First-principles data

crystal, space group, case, theory, remark, result
the aqueous cleavage of the Ge-H bond of Ge(GeH3)2F-H (a cluster model of germanium) by OH⁻, -, "3 further explicit waters, etchant at 1 mol/L, associative path", ωB97M-V/SMD//B3LYP-D4, "this method missed its lab check; no saddle was found, so a constrained structure stands in for it", "Gibbs energy at 25 °C of the second transition state, where the germanium–hydrogen bond breaks, referenced to infinitely separated reactants 93.5 kJ mol⁻¹"
the reaction CH2C(CH)N* + O* → CHC(CH)N* + OH* on Mo(111), -, -, RPBE//rev-vdW-DF2, not checked against measurements, reaction energy for separately adsorbed reactants and products 0.22 eV
sinoite (Si2ON2), -, "Ta_i, Δμi = 0 for all elements, relative to the elemental phases", HSE06, a lower state may be missing; a hybrid suits this metal reservoir poorly; not checked against measurements, formation energy E_f of the defect with charge 0 for a Fermi level at the top of the valence band 6.83 eV; formation energy E_f of the defect with charge -1 for a Fermi level at the top of the valence band 11.25 eV; formation energy E_f of the defect with charge -2 for a Fermi level at the top of the valence band 16.70 eV; formation energy E_f of the defect with charge -3 for a Fermi level at the top of the valence band 22.66 eV
non-crystalline La2Si2O7, -, "reaction La-O + H2O → La-OH + H-O of one molecule with one La-O bond, one representative site: d(La–O) = 2.64 Å, attacked La neighbors 8 O, leaving O neighbors 1 Si + 3 La, ∠La–O–X = 94°, 98°, 113° from this bond", PBE0-D3(BJ) on r2SCAN+rVV10 geometries, "barely checked against measurements; a learned potential made the glass; other bonds change too; probably about 0.2 eV too low, to judge by coupled cluster on molecules; the search is unsure in glasses with a metal; the attacked bond doesn't fully break; a higher saddle may lie on the way", TS energy (relative to the isolated molecule and bare glass) 0.37 eV; activation energy Ea from the lowest-energy pre-reaction state at the bond 1.23 eV
"NiAl thermal ALD on Al/Ni-terminated NiAl(110) using sequential NiCl2, Al(N(CH3)2)3 and H2 pulses", -, "doses: 10 Pa for 2 s then 100 Pa for 10 s then 100 Pa for 10 s, with 5 s purges", a mean-field microkinetic model on r2SCAN+rVV10//rev-vdW-DF2 (worse than guessing on published processes), "this model missed its lab check; growth from the precursor alone may be false; self-limited growth, off the film's composition, with solid C favoured; the cycles swing, perhaps falsely, and their mean is taken", net per-cycle Al growth at 200 °C 2.3 atoms/nm²; net per-cycle Ni growth at 200 °C 5.7 atoms/nm²
CH2CH2OH(ads) on Ni(111), -, -, rev-vdW-DF2, this method missed its lab check, formation energy w.r.t. CH4(g) + H2O(g) + H2(g) 1.68 eV
[RhCl6]³⁻ dissolved in water, -, "octahedral structure, 2S + 1 = 1", B3LYP-D4/C-PCM with 12 explicit outer waters, -, mean bond length ⟨Rh–Cl⟩ 2.403 Å; number of solute–outer water hydrogen bonds with the solute as donor 0.00; H-bond count with outer waters (solute as acceptor) 12
SrPd5, P6/mmm, r2SCAN structure, r2SCAN, -, areal ballistic conductance for transport normal to the (0001) plane 0.836 ×10¹⁵ S/m²; areal ballistic conductance for transport normal to the (10-10) plane 0.581 ×10¹⁵ S/m²; areal ballistic conductance for transport normal to the (11-20) plane 0.590 ×10¹⁵ S/m²; areal ballistic conductance for transport normal to the (10-11) plane 0.807 ×10¹⁵ S/m²